crystal; system; theory; remark; RMS field spread σ_B of the whole In, Ga and H EPR hyperfine pattern about its center of gravity [mT]; standard deviation of the complete electron paramagnetic resonance line shape from hyperfine coupling to all indium, gallium and hydrogen nuclei but the single largest contributor [mT]; PR_spin (fraction of cell, ≈170 atoms)
InGaZnO4 quenched into the amorphous state at 270 K ps⁻¹; "interstitial H (charge 0; as H on metal; nearest metals Zn at 1.7 Å, Zn at 1.7 Å, Zn at 2.6 Å, Zn at 2.7 Å and Zn at 3.0 Å)"; DFT (r2SCAN); "not checked against measurements; a learned potential made the glass; this form is never the stable one in HSE06"; 9.9; 3.1; 0.048